Computed values

compound  space group  system  method  remark  result  experiment
ZrTiSi2  Pmn21  -1.5% uniaxial strain along [010]  DFT (r2SCAN)  doubtful: the average over energy may be far from the value at the Fermi level itself, and can even change the other way  D(E) averaged from about 0.2 eV below to about 0.2 eV above EF 0.262 states/eV per atom  -
cubic NiFe  Pm-3m  -  DFT (PBE)  -  D(E) averaged from about 0.2 eV below to about 0.2 eV above EF 1.596 states/eV per atom; average Fermi velocity 2.449 10⁵ m/s; spin polarisation of the electronic states near the Fermi level -80.95 %; largest local magnetic moment (spin contribution) 2.836 Bohr magnetons  Fe0.5Ni0.5 (alloy, Fm-3m): ordered moment = 2.54 μB (single crystal, for Fe, 300 K, disordered, neutron scattering)